DFT results

- Cu (Fm-3m, no. 225): r2SCAN meta-GGA (remark: not checked against measurements) bulk ballistic conductance per area at 300 K (along [100]) 1.11 ×10¹⁵ S/m²
- initially bare Si0.5Ge0.5(100), with buckled dimers (p(2×2)), after adsorbing 3.3 HCl per nm², 1.23 nm² cell: r2SCAN+rVV10 (remark: one random arrangement of the alloy; this method missed its lab check on level shifts) highest occupied level of the slab's upper half (relative to vacuum) -5.68 eV, lowest unoccupied level of the slab's upper half (relative to vacuum) -4.29 eV
- wurtzite-structure AlN alloyed with La at 8.33% cation-site occupancy, La atoms filling entire columns along c, stress: 0, cell: Al44La4N48, polarization switching: homogeneous, path: via layered hexagonal: HSE06 on r2SCAN+rVV10 geometries (remark: not checked against measurements) switching barrier 299.8 meV per formula unit
- cleavage of the RuO2Cl–Cl bond in gas-phase RuO2Cl2: B2GP-PLYP-D3(BJ)//ωB97X-D3(BJ) (remark: not checked against measurements) bond dissociation energy at 0 K 2.49 eV
- wurtzite AlN with Sr on 12.5% of the cation sites and Zr on 12.5% of the cation sites, stress-free, one quasi-random Al36Sr6Zr6N48 cell: DFT-LDA (remark: the same calculation in r2SCAN+rVV10 missed its lab check) electromechanical coupling kt² 8.2 %
- α-cristobalite SiO2 (101) with silanol number α_OH = 4.9 nm⁻² (single silanols), N atom (in C7H11HfN; bonded to 2 C and Hf; accepting an H bond from O) of the adsorbed product of the step O-Hf(C5H5)(NMe2)2* + H → O-Hf(C5H5)(NMe2)* + HNMe2 (earlier: HfCp(NMe2)3 binds at O-H and loses NMe2 as HNMe2), at a coverage of 0.61/nm²: HSE06 ΔSCF on r2SCAN+rVV10 geometries (remark: not checked against measurements; the product may have lower forms) core-level N 1s binding-energy shift (relative to N bonded to 2 C and Hf in gaseous HfCp(NMe2)3) 0.00 eV
- amorphous indium gallium zinc oxide with an atomic ratio of In:Ga:Zn = 2:1:1, O atom (bonded to 2 In and 1 Zn; 3.13 Å from the defect) at an O vacancy holding one H (charge +1; as H on metal; the missing O was bonded to 2 Ga and 1 Zn; nearest metals Ga at 1.8 Å, Zn at 1.9 Å, Ga at 2.6 Å, Ga at 2.7 Å and Ga at 3.7 Å): r2SCAN meta-GGA (remark: not checked against measurements; a learned potential made the glass; without the cell's charged background, about 0.2 eV higher per unit of positive charge; with the core hole its sign may differ) initial-state O 1s binding-energy shift (relative to its element's mean in the defect-free film) -0.32 eV, initial-state O 1s binding-energy shift (relative to the same atom without the defect) 0.12 eV
- Cu2O(100) with 5.6 bridging OH per nm² (a model of copper's native oxide), reaction C4H12NSi* + H2O → C4H13NOSi + H* at a full inhibitor layer of bis(dimethylamino)dimethylsilane (bound by SiMe2(NMe2)2 + H* → SiC4H12N* + C2H7N; 1.4 per nm²), 1.43 nm² cell: r2SCAN+rVV10 Si-O distance at the transition state (a bond that the reaction forms) 2.01 Å, H-O distance at the transition state (a bond that the reaction forms) 1.05 Å, O-H distance at the transition state (a bond that the reaction breaks) 1.46 Å, Si-O distance at the transition state (a bond that the reaction breaks) 1.85 Å, lower bound on the transition state's imaginary frequency 234 cm-1
- splitting of SiH3OH* into co-products SiH3* and OH* on the (111) face of molybdenum: harmonic transition-state theory on optB88-vdW//rev-vdW-DF2 (remark: the same calculation in rev-vdW-DF2 missed its lab check on barriers; it probably has a faster way to split; only an estimate, as no saddle converged) log10 of the forward rate constant in s⁻¹ (200 °C) 11.9, log10 of the forward rate constant in s⁻¹ (300 °C) 12.2, log10 of the forward rate constant in s⁻¹ (400 °C) 12.3, log10 of the backward rate constant in s⁻¹ (300 °C, per site at unit coverages) 1.9, log10 of the reaction probability per collision from the gas (300 °C) 0.0
- amorphous InGaZnO4 generated with a cooling rate of 270 K/ps, In atom (bonded to 4 O; 3.66 Å from the defect) at an O vacancy (charge +2; the missing O was bonded to 1 In, 1 Ga and 1 Zn; nearest metals In at 1.9 Å, Zn at 2.0 Å, Ga at 2.5 Å, Ga at 3.1 Å and Ga at 3.3 Å): r2SCAN meta-GGA (remark: not checked against measurements; a learned potential made the glass; without the cell's charged background, about 0.2 eV higher per unit of positive charge; with the core hole its sign may differ) initial-state In 1s binding-energy shift (relative to its element's mean in the defect-free film) 0.24 eV, initial-state In 1s binding-energy shift (relative to the same atom without the defect) 0.04 eV
- hydroxyl-covered (0001) face of alpha-Al2O3 bearing 15.3 bridged OH groups per square nanometre, surface O atom (bonded to H and 2 Al, and to Hf of the adsorbate; donating 2 H bonds to O; level with the adsorbate-free surface's top heavy atom; one of 3 alike) beside intact adsorbed HfI4, at a coverage of 0.73/nm²: HSE06 ΔSCF on r2SCAN+rVV10 geometries (remark: its lab check passed, but had no case like this) core-level O 1s binding energy (from the vacuum level of the adsorbate-free surface, calibrated to one measured line) 536.09 eV, core-level O 1s binding-energy shift (relative to the substrate's own line) 1.94 eV
- gas-phase dissociative electron attachment e⁻ + SnH(OMe)3 → Sn(OMe)3⁻ + H: PBE0-D3(BJ)//ωB97X-D3(BJ) (remark: not checked against measurements) thermochemical threshold energy at 0 K -0.15 eV